1. hexagonal Nb₅Si₃B (P6₃/mcm): r²SCAN volume 14.8 Å^3/atom
2. tetragonal Sr₂OTe (P4/nmm): r²SCAN volume 27.3 Å^3/atom